DFT results

formula & space group & case & functional & remark & result \\
\hline
hydroxylated wurtzite ZnO(0001) surface with 5.6 OH per nm² in bridge sites & - & Al atom (in AlCl2; bonded to 2 Cl, and to 2 O of the surface) of reacted AlCl3 (split into AlCl2 (on O and Zn) and Cl (on Zn)), adsorbate coverage of 0.92 per nm² & r2SCAN on r2SCAN+rVV10 geometries & the slab has an unscreened polarization field; other products may be lower & Bader charge of Al (ground state) 2.44 e; Bader charge of Al (with the core hole, counting its charge) 2.77 e; adsorbate's gain of Bader electrons with the core hole (which overstates the charge transfer) 0.32 \\
rhombohedral LaAlO$_3$ & - & complex formed by a F-on-O substitution and a N-on-O substitution, defect charge of 0 & DFT-r2SCAN & - & Bader charge of Al (one atom 1.4 Å from the defect's centre) 2.50 e; Bader charge of La (mean over 2 atoms 2.3 Å from the defect's centre) 2.13 e; Bader charge of O (one atom 2.3 Å from the defect's centre) -1.56 e; Bader charge of O (one atom 2.9 Å from the defect's centre) -1.55 e; Bader charge of Al (one atom 3.0 Å from the defect's centre) 2.50 e; Bader charge of O (one atom 3.0 Å from the defect's centre) -1.56 e \\
h-BN & P63/mmc & Al on B's site next to Si on B's site, at the measured lattice, charge +1, atom: Al with 4 N at 1.75 to 2.09 Å, part of the defect & DFT-r2SCAN & - & Bader charge of Al (ground state) 2.40 e \\
sapphire (Al$_2$O$_3$) & - & complex formed by an Y-on-Al substitution and an Al vacancy defect, charge -3, atom: Al with 6 O at 1.79 to 2.00 Å, 2.5 Å from the defect & DFT-r2SCAN & - & Bader charge of Al (ground state) 2.51 e; change in the Bader charge of Al (from the perfect crystal) 0.00 e \\
AlN(0001) with 3/4 ML of F (1 ML = one per top-layer Al atom) & - & surface Al atom (bonded to H and 3 N; 1.9 Å below the adsorbate-free surface's top heavy atom) beside intact adsorbed SiH4, adsorbate coverage of 1.00 per nm² & r2SCAN on r2SCAN+rVV10 geometries & the slab has an unscreened polarization field; a bond of the surface opens & Bader charge of Al (ground state) 2.38 e; Bader charge of Al (with the core hole, counting its charge) 2.59 e \\
bare ($\bar{1}$11) surface of monoclinic HfO$_2$ & - & Al atom (bonded to 3 C, and to O of the surface) of intact adsorbed AlMe3, adsorbate coverage of 0.76 per nm² & r2SCAN on r2SCAN+rVV10 geometries & - & Bader charge of Al (ground state) 2.34 e; Bader charge of Al (with the core hole, counting its charge) 2.48 e; adsorbate's gain of Bader electrons with the core hole (which overstates the charge transfer) 0.21 \\